Calculated properties

1. RuCoNiAl3 (space group P4mm, #99), +1% equibiaxial strain in (110): HSE06 computed bandgap 0.00 eV
2. orthorhombic GeS (space group Pnma), +3% shear strain between [010] and [100]: DD-RSH-CAM computed bandgap 1.70 eV [measured: unstrained GeS (orthorhombic, Pnma): band gap 1.8 eV]
3. KMg4Bi3 (space group P4/mmm, #123): HSE06 computed bandgap 0.79 eV
4. NaCd2GaO4 (space group I-42m): r²SCANh+SOC computed bandgap 2.24 eV
5. InAlSi2 (space group P4/mmm): HSE06 (remark: doubtful: it relaxed to a cell whose proportions differ from the given one's by over 8%) computed bandgap 0.00 eV
6. ScAlB2N4 (space group Pm, #6): DD-RSH-CAM computed bandgap 4.21 eV
7. Pt2Si (space group Fm-3m, #225): HSE06 computed bandgap 0.00 eV
8. IrPd2NiGe2 (space group P-4m2, #115): vdW-DF-cx computed bandgap 0.00 eV
9. Ti2TaMo2 (space group R-3m): LDA computed bandgap 0.00 eV
10. K2NaIrH6 (space group Fm-3m): PBEsol computed bandgap 2.41 eV
11. SrCd2F6 (space group P-31m, #162): B3LYP+SOC computed bandgap 6.33 eV
12. PdSeO4 (space group C2/c, #15), +2.4% [100] uniaxial strain: HSE06 computed bandgap 3.34 eV
13. WTiGe2 (space group P-6m2, #187): vdW-DF3-opt2 computed bandgap 0.00 eV
14. MgLiCuSnSe4 (space group I-4, #82): PBEsol+D3(BJ) computed bandgap 0.63 eV
15. CaWF6 (space group P312, #149): HSE06 computed bandgap 0.00 eV
16. Sr2STe (space group P4/nmm, #129): HSE06 computed bandgap 2.79 eV